Formula; Case; Theory; Remark; XPS chemical shift of Hf 4f7/2 from the substrate component [eV]; ΔBE_initial(Hf 4f7/2) vs. substrate peak [eV]; Hf 4f7/2 final-state shift vs. the substrate line [eV]
bare, unpassivated (001) surface of the monoclinic polymorph of HfO2; "surface Hf atom (bonded to 6 O, and to C of the adsorbate; 1.1 Å below the adsorbate-free surface's top heavy atom) beside reacted AlMe2(OiPr) (split into C4H10AlO (on Hf and O) and CH3 (on Hf)), coverage 0.95 per nm²"; r2SCAN ΔSCF on r2SCAN+rVV10 geometries; "its lab check passed, but had no case like this; the surface is metastable, as it has a lower form; other products may be lower; less sure for a transition metal in a compound"; -0.11; -0.14; 0.03